| compound | symmetry | system | functional | remark | mean electron effective mass [electron masses] |
|---|---|---|---|---|---|
| Ga2SeSTe | Cc | - | r²SCAN | - | 0.40 |
| orthorhombic MgCdHgS$_{3}$ | Imm2, #44 | - | GGA-PBEsol | - | 0.13 |
| triclinic Al$_{3}$Sc$_{6}$InGa$_{2}$N$_{12}$ | P$\bar{1}$, #2 | - | r²SCAN | doubtful | 0.48 |
| orthorhombic Fr$_{2}$MgS$_{2}$ | Ibam, #72 | - | r²SCAN | - | 0.26 |
| K2TlCl3 | Immm | - | r²SCAN-L | doubtful | 0.65 |
| monoclinic In$_{3}$BNP$_{3}$ | Cm, #8 | - | r²SCAN | - | 0.12 |
| orthorhombic BaSn$_{2}$O$_{3}$ | Imma, #74 | - | MS-B86bl | - | 0.25 |
| orthorhombic BaHSeI | Cmc2$_{1}$, #36 | - | r²SCAN | doubtful | 0.71 |
| trigonal TlGeSbBr$_{6}$ | P312, #149 | - | r²SCAN | doubtful | 0.45 |
| trigonal GeGaSbSe | P3m1, #156 | two-dimensional structure, 2 layers | MS1 | - | 0.15 |
| orthorhombic AgBi$_{3}$O$_{4}$Br$_{2}$ | Amm2, #38 | - | HSE | - | 0.43 |
| rhombohedral InGaSTe | R3m, #160 | two-dimensional structure, 2 layers | rVV10 | - | 0.14 |
| AgAuAl2O4 | P-6m2 | - | GGA-PBEsol | - | 0.54 |
| monoclinic Mg$_{2}$Ga$_{2}$AlVS$_{6}$Se$_{2}$ | Cm, #8 | - | GGA-PBEsol | doubtful: the gap is so narrow that the bands may be inverted | 0.65 |
| monoclinic Sr$_{2}$ZnNAs | P2$_{1}$/m, #11 | - | r²SCAN | - | 0.69 |
| trigonal LiLuTe$_{2}$ | P$\bar{3}$m1, #164 | - | r²SCAN | - | 0.48 |
| tetragonal Li$_{4}$MgZnCd$_{2}$As$_{4}$ | I$\bar{4}$2m, #121 | - | BEEF-vdW | - | 0.05 |
| orthorhombic CsRbTe$_{3}$ | Cmc2$_{1}$, #36 | - | LDA | - | 0.53 |
| tetragonal Lu$_{2}$Sc$_{2}$Cu$_{4}$O$_{4}$Se$_{3}$S | I4mm, #107 | - | r²SCAN | - | 1.71 |
| orthorhombic Na$_{2}$NiSe$_{2}$ | Cmc2$_{1}$, #36 | - | TASK | - | 0.84 |
| BeNa2SiSe4 | I-4 | - | r²SCAN | - | 0.27 |
| tetragonal BeHgPb$_{2}$S$_{4}$ | P$\bar{4}$2m, #111 | - | r²SCAN | - | 0.44 |
| Ba4SO3 | P-43m | - | GGA-PBEsol | - | 0.39 |
| FrICl2 | R-3m, #166 | - | GGA-PBEsol | - | 0.72 |
| In7GaSe8 | R3m | - | r²SCAN+rVV10 | - | 0.12 |
| orthorhombic Rb$_{2}$GeClIBr$_{2}$ | Immm, #71 | - | GGA-PBEsol | - | 0.11 |
| monoclinic Zr$_{3}$S$_{2}$Se$_{4}$ | C2/m, #12 | two-dimensional structure, 3 layers | vdW-DF | doubtful | 0.46 |
| TaGaOCl4 | C2, #5 | - | TM | - | 1.11 |
| Ga5As3Se3 | Pmm2 | - | mTASK | - | 0.14 |
| monoclinic AsNO | Cc, #9 | - | r²SCAN | - | 0.51 |
| monoclinic LuCl$_{2}$Br | C2/m, #12 | - | optB88-vdW | - | 0.86 |
| hexagonal Te$_{2}$Se | P6$_{3}$mc, #186 | - | LDA (VWN) | - | 0.09 |